{"formula": "Ca4Au5In", "sg": "P4/mmm", "xc": "DFT (r2SCAN)", "states at the Fermi level [per eV per atom]": 0.58}